PdZr6Sb2 (P-62m) / PBEsol / phonon contribution to the resistivity at room temperature along the best-conducting axis 21.64 μΩ-cm / ratio of the largest to the smallest principal resistivity 5.11 / Ziman resistivity ρe-ph at T = 77 K 7.77 μΩ-cm / temperature coefficient of the phonon-limited resistivity at room temperature 0.36 % per K / Drude transport lifetime τtr at room temperature 10.2 fs / plasma frequency (PBEsol) 3.21 eV
LiBaAs (P63/mmc) / r2SCAN+rVV10 / computed E_gap 1.27 eV
PdV2 (Fmmm), wavelength: 633, thickness: 10 / PBEsol / chroma in the L*a*b* color space 2 / fraction of incident solar radiation absorbed by a flat surface 34 % / daylight transmittance at a film thickness of 10 nm 14 % / width of the photon-energy interval showing hyperbolic behaviour 0.00 eV / reflectivity difference ΔR between polarisations at λ = 633 nm 9 points / volume-normalized absorption cross-section of a small spherical particle in water, averaged over λ = 400–700 nm 8.9 μm² per μm³
MoHfP (I4/mmm) / r2SCAN / width of the photon-energy interval showing hyperbolic behaviour 0.00 eV / chroma in the L*a*b* color space 5 / CIELAB lightness 77 / red–green coordinate a* -3 / b* -4 / minimum ħω_p over polarizations 4.79 eV
ScZn3NaO5 (P3m1) / HSE06 / atomic volume 11.8 Å3/atom
Na5MgSnSb (R3m) / r2SCAN+rVV10 with independent particles and r2SCAN+rVV10's gap, where absorption reaches 1 per μm (remark: by direct transitions alone, 0.49 eV above the indirect gap) / optical absorption edge taken at α = 1 μm⁻¹ 0.84 eV
B2 RhY / PBEsol with the coupling to phonons / Sommerfeld constant γ 2.80 mJ/(mol K²)
Zn4TeBr6 (F-43m) / r2SCAN / dn_avg/dP 26.47 10⁻³ per GPa / largest stress-optical coefficient 39.87 per TPa / maximum acousto-optic figure of merit M2 for longitudinal waves 23.06 10⁻¹⁵ s³/kg / maximum n⁷p²/(ρv) for Brillouin scattering 281.1 10⁻⁹ m² s/kg
Ga2Se5 (P21) / r2SCAN+D4 / E_form -0.46 eV/atom
Nb6InSe2S6 (P-3) / r2SCAN+rVV10 / E_form -1.15 eV/atom
GaPO4 (gallium phosphate) (I-4) / r2SCAN / average electron effective mass 0.56 mₑ
KSnAs (P63mc) / r2SCAN+rVV10 / static k value 11.1
GaPdDy (Pnma) / r2SCAN / mean linear thermal expansion coefficient at room temperature within the full quasi-harmonic approximation (r2SCAN) 14.1 ×10⁻⁶ K⁻¹ / fraction of the positive contribution to thermal expansion canceled by modes with negative Grüneisen parameters at room temperature (r2SCAN) 0.0 %
Na2(BF4)(BH4) (P1) / r2SCAN / net magnetic moment μ 0.00 Bohr magnetons per atom
Pd2B (Pnnm) / r2SCAN / width of the photon-energy interval showing hyperbolic behaviour 0.00 eV / chroma in the L*a*b* color space 4 / CIELAB lightness 70 / red–green coordinate a* -2 / b* -3 / minimum ħω_p over polarizations 4.15 eV
OsAc2Te (Fm-3m) / r2SCAN / D_calc 10.83 g/cc / decomposition energy (negative if stable) 623 meV per atom / cohesive energy (E_coh) 4.65 eV/atom / N(EF) 0.30 per eV per atom
VNbNa2O6 (R3) / PBEsol / static k value 17.8
In2Tl2Ba (I4/mmm) / r2SCAN, for the best-conducting or the mean polarisation / Epl of the lowest plasmon mode (best-conducting or average polarization) 10.32 eV
Au4Tl3 (R-3m) / PBEsol, quasi-harmonic to first order / direction-averaged linear CTE at room temperature from PBEsol 19.1 ×10⁻⁶ K⁻¹ / thermodynamic Gruneisen parameter γth from PBEsol at room temperature 2.28
olivine-type lithium zinc iodide / r2SCAN+rVV10 / net magnetic moment μ 0.00 Bohr magnetons per atom
BaPt4Ge12 (Im-3) / PBE / atomic volume 20.0 Å3/atom
BiBaO2Cl (Cmcm) / r2SCAN / D_calc 6.22 g/cc / decomposition energy (negative if stable) -58 meV per atom / cohesive energy (E_coh) 4.50 eV/atom
Ga5Rh3 (P-1) / r2SCAN+rVV10 / atomic volume 14.8 Å3/atom
MgWP2 (P63/mmc) / r2SCAN / computed direct gap Eg^dir 0.79 eV
Ni4V5P4 (I4/m) / a learned potential, quasi-harmonic to first order, on a structure that the potential relaxed and DFT didn't / orientationally averaged coefficient of linear thermal expansion α at room temperature from a machine-learned interatomic potential 8.5 ×10⁻⁶ K⁻¹ / average linear CTE (300–1000 K, MLIP) 9.4 ×10⁻⁶ K⁻¹ / MLIP-predicted mode-averaged Gruneisen parameter at room temperature 1.75 / αV KT (300 K, ML potential) 5.29 MPa/K / linear thermal expansion coefficient along the a axis at room temperature from a machine-learning potential 7.1 ×10⁻⁶ K⁻¹ / b-axis CTE at room temperature (ML potential) 7.1 ×10⁻⁶ K⁻¹
Ga3SbO7 (R3c) / r2SCAN / atomic volume 11.5 Å3/atom
CaTe3 (P4/mmm), wavelength: 633, thickness: 10 / PBEsol / minimum ħω_p over polarizations 7.46 eV / optical reflectance for 633 nm light 89 % / plasmonic figure of merit −ε′/ε″ at 633 nm 5.10 / CIELAB lightness 90 / red–green coordinate a* -1 / b* 34
NbPS (Immm) / r2SCAN / D_calc 5.28 g/cc / decomposition energy (negative if stable) 42 meV per atom / cohesive energy (E_coh) 5.22 eV/atom / N(EF) 0.46 per eV per atom; vs expt.: density 5.29 g/cm³ (powder)
PdTh2C2 (I4/mmm) / PBEsol / logarithmic average phonon frequency ω_log with spin-orbit coupling 29.4 meV / twice the first moment of the Eliashberg function α²F(ω) with SOC 468 meV²
Ag3NaBr4 (Pm-3m) / HSE06 / computed direct gap Eg^dir 3.88 eV
Li2ZrN2 (lithium zirconium nitride) (P-3m1) / r2SCAN / E_form -1.31 eV/atom
InPd (Pm-3m) / r2SCAN, from the optical spectrum / Drude plasma frequency 8.00 eV